Simulation summary

Mn-doped antipolar orthorhombic Pbca ZrO<sub>2</sub> with 9.38% Mn on the cation sites and 4.69% charge-compensating O vacancies on the O sites, stress-free, one quasi-random Zr29Mn3O61 cell by r2SCAN+rVV10 => effective CN of Mn 5.3, mean bond length around Mn 2.154 Å, effective CN of Zr 6.6, mean bond length around Zr 2.140 Å, effective CN of O 3.4, mean bond length around O 2.141 Å
an isolated pair of neutral B and Ta atoms, lowest electronic state found, spin-unrestricted by scalar-relativistic PBE0 (remark: unlike r2SCAN's) => number of unpaired electrons (n<sub>α</sub> − n<sub>β</sub>) at r = 0.25 Å 2, number of unpaired electrons (n<sub>α</sub> − n<sub>β</sub>) at r = 0.3 Å 2, number of unpaired electrons (n<sub>α</sub> − n<sub>β</sub>) at r = 0.35 Å 2, number of unpaired electrons (n<sub>α</sub> − n<sub>β</sub>) at r = 0.7 Å 2, number of unpaired electrons (n<sub>α</sub> − n<sub>β</sub>) at r = 0.8 Å 2, number of unpaired electrons (n<sub>α</sub> − n<sub>β</sub>) at r = 1.3 Å 0.00
gas-phase dissociative electron attachment e⁻ + RuEt → Ru⁻ + C2H5 by PBE0-D3(BJ)//ωB97X-D3(BJ) (remark: not checked against measurements; a species has a lower, rearranged form; an atom's spin-orbit lowering may be too small) => minimum energy thermochemically required for the reaction at 0 K 1.28 eV
atomic F adsorbed on bare Si0.5Ge0.5(100), with buckled dimers (p(2×2)), coverage 0.82 per nm² by HSE06-D3//r2SCAN+rVV10 (remark: the same calculation in r2SCAN+rVV10 missed its lab check; one random arrangement of the alloy) => ΔE<sub>ads</sub> (negative means binding) -5.26 eV, E(adsorbate/surface) − E(surface) − ½E(F<sub>2</sub>) -4.49 eV
pyridine adsorbed on α-cristobalite SiO2(101) with 4.9 single silanols per nm², coverage 0.61 per nm², intact by CCSD(T)-corrected RPA+rSE//r2SCAN+rVV10 (remark: this method missed its lab check) => ΔE<sub>ads</sub> (negative means binding) -0.78 eV
Cu (copper), Mn–vacancy pair moving on the Cu sublattice, path: the lowest for long-range travel by RPBE (remark: a rival form or path lies close; the same calculation in PBEsol missed its lab check) => activation volume for migration (positive when the barrier increases with pressure) 1.9 Å^3, ∂E<sub>m</sub>/∂ε<sub>biax</sub> in the (111) plane, tensile strain positive -19 meV/%, minimum strain derivative of the migration barrier over orientations, uniaxial stress along [100] (tensile strain positive) -55 meV/%, max. dE_m/dε over orientations (uniaxial stress ∥ [100], tensile ε > 0) 28 meV/%
Si (elemental silicon), substitutional Mo impurity, neutral, 2 unpaired electrons, 1e20 defects/cm³ by HSE06 (partly with r2SCAN force constants) + T-matrix and Boltzmann transport (remark: the same calculation in r2SCAN missed its lab check; leaves out scattering by the defect's spin or reorientation; from a small supercell, whose images affect the defect strongly) => average defect scattering rate of 1 THz phonons from the force-constant difference alone 0.14 ns⁻¹, average defect scattering rate of 1.5 THz phonons from the force-constant difference alone 0.74 ns⁻¹, average defect scattering rate of 2 THz phonons from the force-constant difference alone 2.7 ns⁻¹, average defect scattering rate of 3 THz phonons from the force-constant difference alone 49 ns⁻¹, average defect scattering rate of 4 THz phonons from the force-constant difference alone 180 ns⁻¹, average defect scattering rate of 6 THz phonons from the force-constant difference alone 100 ns⁻¹
bare RuAl(110), C atom (bonded to H, 2 C and Hf) of intact adsorbed HfCp(NMe2)3, coverage 1.00 per nm² by RPBE ΔSCF on r2SCAN+rVV10 geometries (remark: its lab check passed, but had no case like this; partly dissociated, with a bond stretched by over 18%; at best metastable, as a reacted form is lower) => BE(C 1s) relative to the Fermi edge with single-line experimental calibration 283.55 eV
gas-phase dissociative electron attachment e⁻ + GeMe3(OCH2CF3) → GeMe2(OCH2CF3) + CH3⁻ by PBE0-D3(BJ)//ωB97X-D3(BJ) (remark: not checked against measurements) => minimum energy thermochemically required for the reaction at 0 K 3.41 eV
AlN (aluminium nitride), H-for-N substitution, neutral, H relaxed off the site, like an interstitial beside a vacancy by GGA-PBEsol => distance r(H–Al) to the 2 nearest Al atoms adjacent to H or to its site before relaxation 1.66 Å, H–Al stretching force constant for the 2 nearest Al atoms among the neighbors of H and of its initial site 6.1 eV/Å², 3rd shortest H–Al distance, counting neighbors of H and of its unrelaxed position 2.08 Å, H–Al stretching force constant for the 3rd nearest Al among the neighbors of H and of its initial site -0.9 eV/Å², distance r(H–N) to the 2 nearest N atoms adjacent to H or to its site before relaxation 2.30 Å, H–N stretching force constant for the 2 nearest N atoms among the neighbors of H and of its initial site 3.1 eV/Å²
diamond (carbon), substitutional Cl impurity, charge +2, spin 1/2, about C3v symmetry, nucleus: C with 3 C at 1.48 Å and 1 Cl at 2.05 Å, with the most spin by r2SCAN on HSE06 geometries => Voronoi spin population of the atom 0.575 electrons
MoP (molybdenum monophosphide) [P-6m2], Ru diffusing by the vacancy mechanism, on P's site, paired with a vacancy of P by RPBE on r2SCAN geometries (remark: the same calculation in r2SCAN missed its lab check; an upper bound; a lower path may be missing) => activation energy of diffusion at a fixed vacancy concentration 0.97 eV